r²SCAN+rVV10 predicts that zinc blende AlN with Mg on 4.17% of the cation sites and Sn on 4.17% of the cation sites (stress-free, one quasi-random Al44Mg2Sn2N48 cell) has an average QTAIM atomic charge of Al of 2.49 e, an average QTAIM atomic charge of Sn of 1.99 e, an average QTAIM atomic charge of Mg of 1.69 e and an average QTAIM atomic charge of N of -2.44 e.
r²SCAN+rVV10 predicts that monoclinic ZrO₂ of space group P21/c doped with Al (6.25% of cation sites) and Si (3.12% of cation sites), compensated by vacancies on 1.56% of O sites (stress-free, one quasi-random Zr29Al2SiO63 cell) (remark: the monoclinic phase is strongly distorted) has an average QTAIM atomic charge of Al of 2.60 e, an average QTAIM atomic charge of Zr of 2.68 e, an average QTAIM atomic charge of Si of 3.31 e and an average QTAIM atomic charge of O of -1.37 e.
r²SCAN+rVV10 predicts that t-phase Hf₀.₅Zr₀.₅O₂ (P42/nmc) with 18.8% Al (cation-site basis) and 4.69% compensating O vacancies (O-site basis) (stress-free, one quasi-random Hf13Zr13Al6O61 cell) (remark: the tetragonal cell is distorted, and is tetragonal only on average) has an average QTAIM atomic charge of Al of 2.59 e, an average QTAIM atomic charge of Hf of 2.73 e, an average QTAIM atomic charge of Zr of 2.68 e and an average QTAIM atomic charge of O of -1.41 e.
r²SCAN+rVV10 gives wurtzite-type Al₀.₇₅Sc₀.₂₅N with lanthanum substituted on 16.7% of the cation sites ((0001) film at -1% biaxial strain, one quasi-random Al28Sc12La8N48 cell) an average QTAIM atomic charge of Al of 2.48 e, an average QTAIM atomic charge of La of 1.79 e, an average QTAIM atomic charge of Sc of 1.88 e and an average QTAIM atomic charge of N of -2.21 e.
r²SCAN+rVV10 gives nitrogen-deficient layered hexagonal Al₀.₇₅Sc₀.₂₅N (no buckling allowed) with Ca at a cation fraction of 12.5% compensated by vacancies at 4.17% of the nitrogen positions (stress-free, one quasi-random Al30Sc12Ca6N46 cell) (remark: an electronic state is unsure) an average QTAIM atomic charge of Al of 2.49 e, an average QTAIM atomic charge of Ca of 1.40 e, an average QTAIM atomic charge of Sc of 1.87 e and an average QTAIM atomic charge of N of -2.29 e.
r²SCAN+rVV10 predicts that layered hexagonal (held flat) AlN with Zn on 18.8% of the cation sites and compensating vacancies on 6.25% of the N sites (stress-free, one quasi-random Al39Zn9N45 cell) has an average QTAIM atomic charge of Al of 2.52 e, an average QTAIM atomic charge of Zn of 1.08 e and an average QTAIM atomic charge of N of -2.40 e.
r²SCAN+rVV10 gives Ca-Ti co-doped wurtzite AlN with 16.7% Ca and 16.7% Ti on the cation sites ((0001) film at -3% biaxial strain, one quasi-random Al32Ca8Ti8N48 cell) an average QTAIM atomic charge of Al of 2.49 e, an average QTAIM atomic charge of Ca of 1.42 e, an average QTAIM atomic charge of Ti of 2.01 e and an average QTAIM atomic charge of N of -2.23 e.
r²SCAN+rVV10 gives wurtzite-type AlN with lanthanum substituted on 16.7% of the cation sites ((0001) film at +2% biaxial strain, one quasi-random Al40La8N48 cell) an average QTAIM atomic charge of Al of 2.48 e, an average QTAIM atomic charge of La of 1.82 e and an average QTAIM atomic charge of N of -2.37 e.
r²SCAN+rVV10 predicts that Al,Gd-codoped t-HfO₂ (P42/nmc) with 3.12% Al and 3.12% Gd on the cation sublattice and 1.56% of O sites vacant for charge compensation (stress-free, one quasi-random Hf30AlGdO63 cell) (remark: the tetragonal cell is distorted, and is tetragonal only on average) has an average QTAIM atomic charge of Al of 2.57 e, an average QTAIM atomic charge of Hf of 2.73 e, an average QTAIM atomic charge of Gd of 2.22 e and an average QTAIM atomic charge of O of -1.38 e.
r²SCAN+rVV10 predicts that antipolar Pbca HfO₂ co-doped with 12.5% Al and 6.25% Ce on the cation sublattice and charge-compensated by 3.12% vacancies on the O sublattice (stress-free, one quasi-random Hf26Al4Ce2O62 cell) has an average QTAIM atomic charge of Al of 2.59 e, an average QTAIM atomic charge of Hf of 2.72 e, an average QTAIM atomic charge of Ce of 2.39 e and an average QTAIM atomic charge of O of -1.39 e.
r²SCAN+rVV10 predicts that orthorhombic Pca2_1 ZrO₂ with Al and Gd on 6.25% and 6.25% of the cation sites and compensating V_O on 3.12% of the O sites (stress-free, one quasi-random Zr28Al2Gd2O62 cell) (remark: a more distorted form of the stress-free polar phase is lower) has an average QTAIM atomic charge of Al of 2.59 e, an average QTAIM atomic charge of Zr of 2.68 e, an average QTAIM atomic charge of Gd of 2.19 e and an average QTAIM atomic charge of O of -1.36 e.
r²SCAN+rVV10 gives scandium-doped wurtzite AlN (25% of cation sites) with dopants only in alternate basal planes (stress-free, Al36Sc12N48 cell) an average QTAIM atomic charge of Al of 2.49 e, an average QTAIM atomic charge of Sc of 1.87 e and an average QTAIM atomic charge of N of -2.34 e.
r²SCAN+rVV10 gives tetragonal (P42/nmc) HfO2 with Al on 6.25% of the cation sites and Ta on 6.25% of the cation sites (clamped to the polar phase's (001) plane at -2% biaxial strain, in its own lowest orientation, one quasi-random Hf28Al2Ta2O64 cell) (remark: the tetragonal cell is distorted, and is tetragonal only on average) an average QTAIM atomic charge of Al of 2.59 e, an average QTAIM atomic charge of Hf of 2.72 e, an average QTAIM atomic charge of Ta of 3.04 e and an average QTAIM atomic charge of O of -1.37 e.
r²SCAN+rVV10 gives AlN in the flat-layer P6_3/mmc-type hexagonal structure (planarity imposed), with Mg on 25% and Ta on 12.5% of cation sites (clamped to the wurtzite phase's (0001) plane at -1% biaxial strain, one quasi-random Al30Mg12Ta6N48 cell) an average QTAIM atomic charge of Al of 2.52 e, an average QTAIM atomic charge of Ta of 2.51 e, an average QTAIM atomic charge of Mg of 1.69 e and an average QTAIM atomic charge of N of -2.31 e.
r²SCAN+rVV10 gives wurtzite AlN with Zn on 8.33% of the cation sites and Zr on 8.33% of the cation sites ((0001) film at +3% biaxial strain, one quasi-random Al40Zn4Zr4N48 cell) an average QTAIM atomic charge of Al of 2.49 e, an average QTAIM atomic charge of Zn of 1.09 e, an average QTAIM atomic charge of Zr of 2.31 e and an average QTAIM atomic charge of N of -2.36 e.
r²SCAN+rVV10 predicts that aluminum and niobium co-doped tetragonal-phase HfO₂ (P42/nmc), at 6.25% and 6.25% of cation sites, respectively (clamped to the polar phase's (001) plane at +2% biaxial strain, in its own lowest orientation, one quasi-random Hf28Al2Nb2O64 cell) (remark: the tetragonal cell is distorted, and is tetragonal only on average) has an average QTAIM atomic charge of Al of 2.59 e, an average QTAIM atomic charge of Hf of 2.73 e, an average QTAIM atomic charge of Nb of 2.86 e and an average QTAIM atomic charge of O of -1.36 e.
r²SCAN+rVV10 predicts that rock salt AlN with Y on 41.7% of the cation sites (stress-free, one quasi-random Al28Y20N48 cell) has an average QTAIM atomic charge of Al of 2.48 e, an average QTAIM atomic charge of Y of 1.99 e and an average QTAIM atomic charge of N of -2.28 e.
r²SCAN+rVV10 gives Al-doped rocksalt Ga₀.₇₅Sc₀.₂₅N with 33.3% of the cation sites substituted (stress-free, one quasi-random Ga20Al16Sc12N48 cell) an average QTAIM atomic charge of Al of 2.52 e, an average QTAIM atomic charge of Sc of 1.91 e, an average QTAIM atomic charge of Ga of 1.73 e and an average QTAIM atomic charge of N of -2.04 e.
r²SCAN+rVV10 predicts that rock-salt AlN with 18.8% of the cations replaced by Ca and 6.25% of the N atoms removed for charge neutrality (stress-free, one quasi-random Al39Ca9N45 cell) has an average QTAIM atomic charge of Al of 2.50 e, an average QTAIM atomic charge of Ca of 1.42 e and an average QTAIM atomic charge of N of -2.45 e.
r²SCAN+rVV10 gives wurtzite-type Al₀.₆₇Sc₀.₃₃N with lanthanum substituted on 8.33% of the cation sites ((0001) film at -3% biaxial strain, one quasi-random Al28Sc16La4N48 cell) an average QTAIM atomic charge of Al of 2.49 e, an average QTAIM atomic charge of Sc of 1.86 e, an average QTAIM atomic charge of La of 1.78 e and an average QTAIM atomic charge of N of -2.22 e.
r²SCAN+rVV10 gives zinc blende AlN with Si on 18.8% of the cation sites and compensating vacancies on 6.25% of the cation sites (stress-free, one quasi-random Al36Si9N48 cell) an average QTAIM atomic charge of Al of 2.50 e, an average QTAIM atomic charge of Si of 3.15 e and an average QTAIM atomic charge of N of -2.46 e.
r²SCAN+rVV10 predicts that zb-AlN:Ca,Zr with Ca on 8.33% and Zr on 8.33% of cation sites (stress-free, one quasi-random Al40Ca4Zr4N48 cell) has an average QTAIM atomic charge of Al of 2.48 e, an average QTAIM atomic charge of Zr of 2.26 e, an average QTAIM atomic charge of Ca of 1.43 e and an average QTAIM atomic charge of N of -2.38 e.
r²SCAN+rVV10 gives ZB Al₀.₆₇Sc₀.₃₃N containing 16.7% gadolinium (cation basis) (stress-free, one quasi-random Al24Sc16Gd8N48 cell) an average QTAIM atomic charge of Al of 2.47 e, an average QTAIM atomic charge of Sc of 1.86 e, an average QTAIM atomic charge of Gd of 1.83 e and an average QTAIM atomic charge of N of -2.16 e.
r²SCAN+rVV10 predicts that zinc blende AlN with Ca on 8.33% of the cation sites and Ge on 8.33% of the cation sites (stress-free, one quasi-random Al40Ca4Ge4N48 cell) has an average QTAIM atomic charge of Al of 2.49 e, an average QTAIM atomic charge of Ge of 2.02 e, an average QTAIM atomic charge of Ca of 1.42 e and an average QTAIM atomic charge of N of -2.36 e.
r²SCAN+rVV10 predicts that wurtzite Al0.67Sc0.33N with B on 8.33% of the cation sites ((0001) film at -1% biaxial strain, one quasi-random Al28Sc16B4N48 cell) has an average QTAIM atomic charge of Al of 2.49 e, an average QTAIM atomic charge of Sc of 1.89 e, an average QTAIM atomic charge of B of 2.25 e and an average QTAIM atomic charge of N of -2.27 e.
r²SCAN+rVV10 predicts that wurtzite-structure AlN with 6.25% cation-site occupancy by silicon and 2.08% charge-compensating metal-site vacancies ((0001) film at +2% biaxial strain, one quasi-random Al44Si3N48 cell) has an average QTAIM atomic charge of Al of 2.50 e, an average QTAIM atomic charge of Si of 3.14 e and an average QTAIM atomic charge of N of -2.49 e.
r²SCAN+rVV10 gives Mg-Hf co-doped wurtzite AlN with 16.7% Mg and 16.7% Hf on the cation sites ((0001) film at +1% biaxial strain, one quasi-random Al32Mg8Hf8N48 cell) an average QTAIM atomic charge of Al of 2.49 e, an average QTAIM atomic charge of Mg of 1.70 e, an average QTAIM atomic charge of Hf of 2.33 e and an average QTAIM atomic charge of N of -2.33 e.
r²SCAN+rVV10 gives Ca-Sn co-doped wurtzite AlN with 8.33% Ca and 8.33% Sn on the cation sites (stress-free, one quasi-random Al40Ca4Sn4N48 cell) an average QTAIM atomic charge of Al of 2.49 e, an average QTAIM atomic charge of Ca of 1.43 e, an average QTAIM atomic charge of Sn of 2.04 e and an average QTAIM atomic charge of N of -2.37 e.
r²SCAN+rVV10 gives wurtzite-type Al₀.₇₅Sc₀.₂₅N with yttrium substituted on 16.7% of the cation sites ((0001) film at 0% biaxial strain, one quasi-random Al28Sc12Y8N48 cell) an average QTAIM atomic charge of Al of 2.48 e, an average QTAIM atomic charge of Y of 1.97 e, an average QTAIM atomic charge of Sc of 1.88 e and an average QTAIM atomic charge of N of -2.25 e.
r²SCAN+rVV10 predicts that t-phase Hf₀.₅Zr₀.₅O₂ (P42/nmc) with 6.25% Al (cation-site basis) and 1.56% compensating O vacancies (O-site basis) (clamped to the polar phase's (111) plane at +2% biaxial strain, in its own lowest orientation, one quasi-random Hf15Zr15Al2O63 cell) (remark: the tetragonal cell is distorted, and is tetragonal only on average) has an average QTAIM atomic charge of Al of 2.59 e, an average QTAIM atomic charge of Hf of 2.72 e, an average QTAIM atomic charge of Zr of 2.70 e and an average QTAIM atomic charge of O of -1.37 e.
r²SCAN+rVV10 gives Y-doped AlN in the planar-constrained layered hexagonal phase (8.33% overall cation substitution, dopants only in every other (0001) plane) (stress-free, Al44Y4N48 cell) an average QTAIM atomic charge of Al of 2.52 e, an average QTAIM atomic charge of Y of 1.96 e and an average QTAIM atomic charge of N of -2.47 e.
r²SCAN+rVV10 gives Cr-substituted AlN in the layered hexagonal phase, kept flat, with Cr at 25% cation-site occupancy (stress-free, one quasi-random Al36Cr12N48 cell) (remark: an electronic state is unsure) an average QTAIM atomic charge of Al of 2.53 e, an average QTAIM atomic charge of Cr of 1.59 e and an average QTAIM atomic charge of N of -2.29 e.